the reaction MoCp(CO)2(NO)* → Mo(CO)2(NO)* + (Cp)* on Mo(110) precovered with 11.4 H per nm², 1.75 nm² cell by optB88-vdW//rev-vdW-DF2 (remark: the same calculation in rev-vdW-DF2 missed its lab check on clean surfaces' barriers; DFT didn't follow the whole path; the clean surface's value is doubtful) -> change in transition-state energy from the clean surface, with both energies relative to the gas 2.44 eV
the reaction H2* → 2 H* on Ru(0001) precovered with 1.3 dmbd per nm², 1.59 nm² cell, dmbd: 2,3-dimethylbutadiene by RPBE//rev-vdW-DF2 (remark: the clean surface's cell may differ in width; the top lies below the separated reactants or products) -> change in transition-state energy from the clean surface, with both energies relative to the gas 0.02 eV